MoN<sub>2</sub>V (P-6m2, #187), +2% biaxial strain parallel to (0001)
functional: DFT (PBE)
mean density of states in a window of roughly ±0.2 eV centred on E<sub>F</sub>: 0.598 states/eV per atom
E<sub>strain</sub>: 14.33 meV per atom
average in-plane stress (tensile positive): 12.08 GPa

ordered W<sub>0.5</sub>Mo<sub>0.5</sub>O<sub>3</sub> (Cmmm, #65)
functional: r2SCAN meta-GGA
calculated energy band gap: 0.54 eV

TaTi (Cmmm, #65), -1% biaxial strain parallel to (010)
functional: DFT-LDA
total density of states (TDOS) at E<sub>F</sub>: 1.845 states/eV per atom
⟨v<sub>F</sub>⟩: 3.445 10⁵ m/s

Nb10FeSn7 (P-31m)
functional: DFT (PBE)
maximum site-projected spin moment: 2.330 μB